DFT results

Compound, Space group, Case, Theory, Result, experiment
tetragonal Al3Ag, P4/mmm, -, DFT-LDA, lowest ω_opt(Γ) (< 0 if imaginary) 72.74 cm-1, -
trigonal RuRe, P3m1, -, PET-OMat-S (machine-learned potential), lowest ω_opt(Γ) (< 0 if imaginary) 45.21 cm-1, -
tetragonal NaTlI2, P4/mmm, on the lattice of TlInI2, RPBE, lowest ω_opt(Γ) (< 0 if imaginary) -66.69 cm-1, -
GeSiC2, P3m1, +1.2% biaxial strain in the (11-20) plane, MACE-MPA-0 (machine-learned potential), lowest ω_opt(Γ) (< 0 if imaginary) 191.7 cm-1, -
B20 RuSi, -, +3% biaxial strain in the (001) plane, AM05, lowest ω_opt(Γ) (< 0 if imaginary) 154.3 cm-1, -
RuNiAl2, P4/mmm, -, DFT (PBE), lowest ω_opt(Γ) (< 0 if imaginary) 166.7 cm-1, -
TiVO4, I-4m2, -, PET-OMat-S (machine-learned potential), lowest ω_opt(Γ) (< 0 if imaginary) 89.99 cm-1, -
orthorhombic NbTaP2, Imm2, +1% uniaxial strain along [010], MACE-MPA-0 (machine-learned potential), lowest ω_opt(Γ) (< 0 if imaginary) 117.9 cm-1, -
A-type Y2O3, P-3m1, "+3% biaxial strain in the (11-20) plane, other dimensions held", DFT (PBEsol), lowest ω_opt(Γ) (< 0 if imaginary) 127.5 cm-1; average high-frequency dielectric constant 4.474, unstrained Y2O3 (Ia-3): electronic permittivity 3.64
Cu3F2Br4, I4/mmm, -, PET-MAD-S 1.6 (machine-learned potential), lowest ω_opt(Γ) (< 0 if imaginary) -35.96 cm-1, -
MoO3-II, -, -0.8% uniaxial strain along [010], rVV10, lowest ω_opt(Γ) (< 0 if imaginary) 90.60 cm-1, -
monoclinic NiMoTi2Si4, Pm, -, MACE-MPA-0 (machine-learned potential), lowest ω_opt(Γ) (< 0 if imaginary) 128.5 cm-1, -
tetragonal K2Ca2AsBi, P4mm, -, MACE-MPA-0 (machine-learned potential), lowest ω_opt(Γ) (< 0 if imaginary) 57.87 cm-1, -
TaNb4CN4, P3m1, -, PET-OMAD-S (machine-learned potential), lowest ω_opt(Γ) (< 0 if imaginary) 87.18 cm-1, -
trigonal AlInCu2O4, P-3m1, -, DFT (PBE), lowest ω_opt(Γ) (< 0 if imaginary) 50.65 cm-1, -
tetragonal Au2Hf, I4/mmm, at 2 GPa, r2SCAN meta-GGA, lowest ω_opt(Γ) (< 0 if imaginary) 97.09 cm-1, -